DFT results

Q: What does DD-RSH-CAM with spin-orbit coupling give for Hf$_3$GeO$_8$ [I-42m, #121]?
A: The offset of the lowest direct gap above the band gap calculated with DD-RSH-CAM is 0.15 eV.

Task: estimate the DD-RSH-CAM result for N$_3$S$_3$F$_3$ [R-3, #148].
Answer: offset of the lowest direct gap above the band gap calculated with DD-RSH-CAM 0.04 eV

Q: What does DD-RSH-CAM with spin-orbit coupling give for Ag$_2$SiSe$_3$ [Cmc2$_1$, #36]?
A: The offset of the lowest direct gap above the band gap calculated with DD-RSH-CAM is 0.25 eV.

Q: What does DD-RSH-CAM with spin-orbit coupling give for La$_2$H$_4$Se [P-3m1, #164]?
A: The offset of the lowest direct gap above the band gap calculated with DD-RSH-CAM is 0.39 eV.